With PBEsol, we obtain for CoFe (Cmmm, #65) an electronic density of states near the Fermi level (within about 0.2 eV) of 0.858 states/eV per atom, a mean Fermi velocity ⟨v_F⟩ of 3.611 10⁵ m/s, a spin polarization ratio near the Fermi energy of -64.35 % and a maximum atom-resolved spin moment of 2.579 μ_B. Experimentally, Fe0.5Co0.5 (alloy) has an ordered moment of 2.9 μB (for Fe, neutron diffraction).
Calculations on FeNiTlS₂ (I4̄m2, #119) with PBEsol (remark: not the ground state) yield a lattice parameter a of 3.683 Å, a c of 12.76 Å, a ρ of 7.351 g/cc, a mean distance to the closest neighbouring atom of 2.420 Å and a shortest interatomic distance d_min of 2.208 Å.